Simulation summary

Al5 Ti1 in Cmmm, #65, neutral H in an interstitial position, supercell size: 36 atoms
functional: DFT-HSE06
density of states within about 0.4 eV of the Fermi level: 0.456 states/eV per atom

Ge6 Y5 in Cmmm, #65, Si substitutional on Ge (9-fold site), 1 out of 18
functional: DFT-r2SCAN
density of states within about 0.4 eV of the Fermi level: 0.414 states/eV per atom

FePt3 in P4/mmm
functional: HSE12
density of states within about 0.4 eV of the Fermi level: 0.428 states/eV per atom
largest spin moment on one atom: 3.989 μB
measured: FePt3 (Pm-3m): ordered moment 3.3 μB (for Fe)

Ga2 Ir1 La1 Pd1 in P4/nmm, #129, neutral Ga vacancy (5-fold site), supercell size: 30 atoms
functional: DFT-PBEsol
density of states within about 0.4 eV of the Fermi level: 0.634 states/eV per atom

Nb2PtPd9 in P4/mmm, Au substituting for Pd (site 3 of 4), 1 in 18
functional: DFT-HSE06
density of states within about 0.4 eV of the Fermi level: 0.403 states/eV per atom

1T-NbS2, Ru substitutional on Nb, 1 out of 9
functional: HISS
density of states within about 0.4 eV of the Fermi level: 0.326 states/eV per atom

Ag3 Co1 Ni4 in Cmmm, #65
functional: DFT-r2SCAN
density of states within about 0.4 eV of the Fermi level: 0.916 states/eV per atom
spin polarisation near the Fermi level: -68.61 %
largest spin moment on one atom: 2.180 μB
orbital moment of the most magnetic element: 0.071 μB

Ir1 Mg6 Zn1 in I4/mmm, #139, Cd substitutional on Zn, 1 out of 9
functional: optB86b-vdW
density of states within about 0.4 eV of the Fermi level: 0.320 states/eV per atom